compound & theory & result \\
\hline
Pm-3m Ti3InN(111) on R-3m GeSb2Te4(0001) & r2SCAN+rVV10 & shortest distance across the interface 2.63 Å; interface dipole potential 0.208 eV \\
P63/mmc Zr(10-10) on I222 Ag2BaSnS4(010) & r2SCAN+rVV10 & shortest distance across the interface 2.47 Å; interface dipole potential -0.836 eV \\
Li(100) deposited on ZnSiAs2(100) & r2SCAN+rVV10 & shortest distance across the interface 2.49 Å; interface dipole potential -1.17 eV \\
Pt2Te3(0001) deposited on Lu2O3(110) & r2SCAN+rVV10 & shortest distance across the interface 3.00 Å; interface dipole potential 0.402 eV \\
Cu(111) deposited on SiO2(101) (I-42d) & r2SCAN+rVV10 & shortest distance across the interface 2.00 Å; interface dipole potential -0.389 eV \\
Pt2Si(101) deposited on Bi2O2Te(101) & r2SCAN+rVV10 & shortest distance across the interface 2.69 Å; interface dipole potential 1.25 eV \\
LaZn(111) deposited on hexagonal MoTe2(0001) & r2SCAN+rVV10 & shortest distance across the interface 3.14 Å; interface dipole potential -1.67 eV \\
HfIr3(110) deposited on Bi2MgO6(110) & r2SCAN+rVV10 & shortest distance across the interface 1.99 Å; interface dipole potential -2.40 eV \\
Pd4Se(100) deposited on ZnAl2Se4(100) & r2SCAN+rVV10 & shortest distance across the interface 2.42 Å; interface dipole potential -0.839 eV \\
Pt(100) deposited on OsP2(101) & r2SCAN+rVV10 & shortest distance across the interface 2.26 Å; interface dipole potential 0.735 eV \\
Fm-3m Cu(111) on P3121 AlPO4(0001) & r2SCAN+rVV10 & shortest distance across the interface 2.03 Å; interface dipole potential -1.24 eV \\
WSi2(001) deposited on AlGaN2(010) [wurtzite (10-10)] & r2SCAN+rVV10 & shortest distance across the interface 1.79 Å; interface dipole potential 0.569 eV \\
TiSi2(010) (Cmcm) deposited on BaSe3(001), fit 2 & r2SCAN+rVV10 & shortest distance across the interface 2.43 Å; interface dipole potential -0.812 eV \\
hexagonal Co(0001) deposited on BaF2(111) & r2SCAN+rVV10 & shortest distance across the interface 2.12 Å; interface dipole potential 1.98 eV \\
tetragonal BaTiO3(100) deposited on CaGa2As2(10-14) & r2SCAN+rVV10 & shortest distance across the interface 2.08 Å \\
Pm-3m YB6(110) on I-42d CdSnP2(110) & r2SCAN+rVV10 & shortest distance across the interface 1.93 Å; interface dipole potential 0.515 eV \\
Cu(110) deposited on P2O5(100) & r2SCAN+rVV10 & shortest distance across the interface 2.26 Å; interface dipole potential 0.661 eV \\
LaRh(111) deposited on YVO4(110) & r2SCAN+rVV10 & shortest distance across the interface 2.18 Å; interface dipole potential -1.58 eV \\
Ba3MgNb2O9(01-11) deposited on Ge(100) & r2SCAN+rVV10 & shortest distance across the interface 1.87 Å; interface dipole potential -3.56 eV \\
Au(100) deposited on BaZnOS(010) & r2SCAN+rVV10 & shortest distance across the interface 2.53 Å; interface dipole potential 0.967 eV \\
Ag(100) deposited on Cs2HgO2(110), fit 3 & r2SCAN+rVV10 & shortest distance across the interface 2.39 Å; interface dipole potential 1.92 eV \\
Pm-3n Nb3Pt(110) on P21/m ZrS3(001) & r2SCAN+rVV10 & shortest distance across the interface 2.38 Å; interface dipole potential -0.887 eV \\
Cmmm Ta5B6(010) on Fm-3m Ag(100) & r2SCAN+rVV10 & shortest distance across the interface 2.12 Å \\
TaB2(10-12) deposited on ZnIn2Te4(100) & r2SCAN+rVV10 & shortest distance across the interface 2.63 Å; interface dipole potential -1.33 eV \\